Simulation summary

[AMSET without the carriers' screening of phonons (r2SCAN's bands fitted to HSE06's, with spin-orbit coupling)] chalcopyrite CdSiAs2 (space group I-42d): n-type Seebeck coefficient S (10¹⁹ cm⁻³, 600 K, AMSET) = -288 μV K⁻¹, intrinsic electron–polar-phonon scattering rate at 600 K = 34.4 per ps, relative contribution of polar optical phonons to electron scattering in the pure crystal at 600 K = 90 %, σ (AMSET, n_e = 10¹⁹ cm⁻³, T = 600 K) = 160 S/cm
[AMSET without the carriers' screening of phonons (r2SCAN's bands fitted to HSE06's, with spin-orbit coupling)] In2 Mg3 Se6 (space group R-3m), temperature: 600, bands: hse06, carriers: electrons, doping: 19: n-type Seebeck coefficient S (10¹⁹ cm⁻³, 600 K, AMSET) = -170 μV K⁻¹, (S²σ)_max (n-type, T = 600 K, AMSET) = 2.2 μW/(cm K²), (S²σ)_max along the best-performing axis (n-type, T = 600 K, AMSET) = 3.0 μW/(cm K²), n-type power factor anisotropy at 600 K (AMSET, best-axis peak over worst-axis value at the same doping) = 6.5, peak n-type ZT at 600 K with an assumed lattice thermal conductivity = 0.12
[AMSET without the carriers' screening of phonons (r2SCAN's bands fitted to HSE06's, with spin-orbit coupling)] As1 Mg1 P1 Si1 (space group Cc), temperature: 600, bands: hse06, carriers: electrons, doping: 19: n-type Seebeck coefficient S (10¹⁹ cm⁻³, 600 K, AMSET) = -254 μV K⁻¹, (S²σ)_max (n-type, T = 600 K, AMSET) = 12.2 μW/(cm K²), (S²σ)_max along the best-performing axis (n-type, T = 600 K, AMSET) = 14.4 μW/(cm K²), n-type power factor anisotropy at 600 K (AMSET, best-axis peak over worst-axis value at the same doping) = 1.2, peak n-type ZT at 600 K with an assumed lattice thermal conductivity = 0.42
[AMSET without the carriers' screening of phonons (r2SCAN's bands fitted to HSE06's, with spin-orbit coupling)] chalcopyrite magnesium germanium arsenide: n-type Seebeck coefficient S (10¹⁹ cm⁻³, 600 K, AMSET) = -216 μV K⁻¹, intrinsic electron–polar-phonon scattering rate at 600 K = 20.3 per ps, relative contribution of polar optical phonons to electron scattering in the pure crystal at 600 K = 90 %, σ (AMSET, n_e = 10¹⁹ cm⁻³, T = 600 K) = 317 S/cm